Simulation summary

r2SCAN with a full core hole predicts that an O atom (neighbours Ga at 1.88 Å (which has 4 O), Ga at 1.92 Å (5 O), In at 2.11 Å (4 O); 3.41 Å from the defect) at an O vacancy (charge 0; the missing O was bonded to 2 In and 2 Zn; nearest metals In at 1.8 Å, In at 2.2 Å, Zn at 2.5 Å and Zn at 2.6 Å) in amorphous InGaZnO4 of low density (5.24 g/cm³) (remark: such values missed their lab check; a learned potential made the glass) has a shift in the O K-edge absorption threshold with respect to the same atom without the defect of 0.27 eV and an O K-edge XAS spectral centroid relative to that of the same atom in the absence of the defect of 0.50 eV.